Within r²SCAN, orthorhombic Fe3CoB2 (space group Pma2) is found to have a net magnetic moment μ of 1.4 μB per atom.